Computed values

[ωB97M-V/C-PCM//B3LYP-D4] the aqueous cleavage of the Zn-O bond of Zn(OH)(H2O)2-OZn(OH)(H2O)2 (a cluster model of an oxide of In, Ga, Zn or Sn, such as IGZO or ITO) by oxalic acid, 3 further explicit waters, etchant at 1 mol/L, a path on which the metal first binds the new group (remark: this method missed its lab check; includes the metal's uptake of water; the metal may hold too few waters; forms with a further bridge, which can be much lower, were left out): G(product complex) − G(separated reactants) at 25 °C = -88.0 kJ mol⁻¹
[ωB97M-V/SMD//B3LYP-D4] HCl-induced indium–oxygen bond cleavage in [In(OH)3–OSi(OH)3]⁻ (a molecular model of indium silicate) in aqueous medium, 1 M pre-complexed etchant, +3 explicit H2O, new metal-ligand bond forms first (remark: this method missed its lab check; includes the metal's uptake of water; the metal may hold too few waters; forms with a further bridge, which can be much lower, were left out): G(product complex) − G(separated reactants) at 25 °C = -60.1 kJ mol⁻¹
[DLPNO-CCSD(T)/CBS//B3LYP-D4 plus ωB97M-V/SMD solvation] Si-Si bond breaking by H2O with the aid of F⁻(aq) for silicon modeled as a Si(SiH3)(OH)2-SiH3 cluster, explicit solvation by 3 further H2O, 1 mol dm⁻³ etchant, by an associative mechanism (remark: this method missed its lab check): G(product complex) − G(separated reactants) at 25 °C = -94.5 kJ mol⁻¹
[ωB97M-V/SMD//B3LYP-D4] wet-etch step in which aqueous HF2⁻ breaks the Si-Ge bond of the SiGe cluster model SiHF2-GeH3, explicit solvation by 3 further H2O, 1 mol dm⁻³ etchant, by an associative mechanism (remark: this method missed its lab check): G(product complex) − G(separated reactants) at 25 °C = -131.3 kJ mol⁻¹
[r2SCAN-D4/SMD//B3LYP-D4] OH⁻-mediated Si–N bond breaking in the Si(OH)3-NHSi(OH)3 cluster model of silicon nitride in water, explicit solvation by 3 further H2O, 1 mol dm⁻³ etchant, by an associative mechanism (remark: this method missed its lab check): G(product complex) − G(separated reactants) at 25 °C = -73.2 kJ mol⁻¹
[PBE0-D3(BJ)/SMD//B3LYP-D4] aqueous cleavage of the Si-O bond of SiF3-OSi(CH3)3 (a cluster model of a silylated oxide or low-k film) by HF, explicit solvation by 3 further H2O, 1 mol dm⁻³ etchant, by an associative mechanism (remark: this method missed its lab check): G(product complex) − G(separated reactants) at 25 °C = 18.1 kJ mol⁻¹
[LC-ωPBE-D3(BJ)/SMD//B3LYP-D4] the aqueous cleavage of the In-As bond of In(OH)2(H2O)-AsH2 (a cluster model of InAs) by HCl, 3 further explicit waters, etchant at 1 mol/L, its parts already together, a path on which the metal first binds the new group (remark: this method missed its lab check; includes the metal's uptake of water; the metal may hold too few waters): G(product complex) − G(separated reactants) at 25 °C = -25.0 kJ mol⁻¹
[r2SCAN-D4/SMD//B3LYP-D4] Si–O bond scission in aqueous SiF3-OSiH3, a molecular model of SiO2, by H2O with the aid of H3PO4, explicit solvation by 3 further H2O, 1 mol dm⁻³ etchant, by an associative mechanism (remark: this method missed its lab check): G(product complex) − G(separated reactants) at 25 °C = 22.8 kJ mol⁻¹